First-principles data

W3Mo4 in R3m, -0.75% uniaxial strain along [0001] | PBEsol | cell length a: 4.452 Å | unit cell dimension c: 18.92 Å | D_calc: 14.35 g/cm3 | mean nearest-neighbour distance: 2.701 Å | minimum first-shell distance around W: 2.699 Å | longest center-to-vertex distance in the W coordination polyhedron: 2.725 Å
ordered Ba0.5Sr0.5Ni2 in #62 | PBE | cell length a: 8.730 Å | unit-cell parameter b: 5.320 Å | unit cell dimension c: 9.203 Å
Ti5Ge3 in P63/mcm, -1% uniaxial strain along [1-100] | PBEsol | cell length a: 7.451 Å | unit cell dimension c: 5.153 Å | D_calc: 6.087 g/cm3 | mean nearest-neighbour distance: 2.559 Å | minimum first-shell distance around Ti: 2.547 Å | longest center-to-vertex distance in the Ti coordination polyhedron: 3.257 Å [observed: unstrained Ti5Ge3 (Mn5Si3 type (D8_8), P63/mcm): a = 7.552, c = 5.234 Å (X-ray diffraction)]
MoSiC2 in #186 | PBEsol | cell length a: 3.088 Å | unit cell dimension c: 11.12 Å | D_calc: 5.351 g/cm3 | mean nearest-neighbour distance: 1.928 Å | minimum first-shell distance around C: 1.873 Å | longest center-to-vertex distance in the C coordination polyhedron: 2.094 Å
ordered Hf0.5Ti0.5O2 in #4 | PBEsol | cell length a: 4.935 Å | unit-cell parameter b: 5.026 Å | unit cell dimension c: 5.106 Å | D_calc: 7.721 g/cm3 | mean nearest-neighbour distance: 1.985 Å | β angle of the conventional unit cell: 99.58 deg [observed: Hf0.5Ti0.5O2 (Pbcn): density 7.21 g/cm³]
AgCu2In in #216 | r2SCAN | cell length a: 6.275 Å | D_calc: 9.402 g/cm3 | mean nearest-neighbour distance: 2.717 Å | minimum first-shell distance around Cu: 2.717 Å | longest center-to-vertex distance in the Cu coordination polyhedron: 2.717 Å
In6AlSb7 in #146, -2.4% (0001) biaxial strain | PBE | cell length a: 12.01 Å | unit cell dimension c: 11.55 Å | D_calc: 5.421 g/cm3 | mean nearest-neighbour distance: 2.774 Å | minimum first-shell distance around Al: 2.678 Å | longest center-to-vertex distance in the Al coordination polyhedron: 2.708 Å
Bi2Co2Ga2O9 in #55 | PBE+U | cell length a: 7.838 Å | unit-cell parameter b: 8.237 Å | unit cell dimension c: 5.885 Å
PtNiGe2 in #14, -2.4% [001] uniaxial strain | PBEsol | cell length a: 7.194 Å | unit-cell parameter b: 5.972 Å | unit cell dimension c: 5.421 Å | D_calc: 11.38 g/cm3 | mean nearest-neighbour distance: 2.378 Å | minimum first-shell distance around Ni: 2.347 Å
MgSiSb2 in #33 | PBE | cell length a: 7.564 Å | unit-cell parameter b: 9.034 Å | unit cell dimension c: 7.275 Å | D_calc: 3.953 g/cm3 | mean nearest-neighbour distance: 2.657 Å | minimum nearest-neighbour distance for Mg: 2.819 Å
MnRhNiSn in #216, at 5 GPa | PBEsol | cell length a: 6.052 Å | D_calc: 10.04 g/cm3 | mean nearest-neighbour distance: 2.621 Å | minimum first-shell distance around Sn: 2.621 Å | longest center-to-vertex distance in the Sn coordination polyhedron: 2.621 Å | dilatation ΔV/V: -2.607 %
CdS in #186, -0.75% [0001] uniaxial strain | PBEsol | cell length a: 4.124 Å | unit cell dimension c: 26.65 Å | D_calc: 4.888 g/cm3 | mean nearest-neighbour distance: 2.516 Å | minimum first-shell distance around S: 2.516 Å | longest center-to-vertex distance in the S coordination polyhedron: 2.518 Å [observed: unstrained CdS (phase not stated): density 4.82 g/cm³ (single crystal, hexagonal, class 6mm)]
BaBi2Cr2O7 in #5 | PBE+U | cell length a: 9.450 Å | unit-cell parameter b: 6.010 Å | unit cell dimension c: 8.466 Å | β angle of the conventional unit cell: 112.4 deg
Hg4Zn4S3Te5 in #156 | PBEsol | cell length a: 4.257 Å | unit cell dimension c: 28.27 Å | D_calc: 6.731 g/cm3 | mean nearest-neighbour distance: 2.557 Å
GeGa2Te4 in R-3m, +2.4% biaxial strain in the (0001) plane | rev-vdW-DF2 | cell length a: 4.190 Å | unit cell dimension c: 37.70 Å | D_calc: 6.279 g/cm3 | mean nearest-neighbour distance: 2.847 Å | minimum first-shell distance around Ge: 2.937 Å | longest center-to-vertex distance in the Ge coordination polyhedron: 2.937 Å
ordered NiGe0.5Si0.5 in #26, +1.2% (001) biaxial strain | PBEsol | cell length a: 3.469 Å | unit-cell parameter b: 5.696 Å | unit cell dimension c: 5.129 Å | D_calc: 7.148 g/cm3 | mean nearest-neighbour distance: 2.298 Å | minimum first-shell distance around Ni: 2.274 Å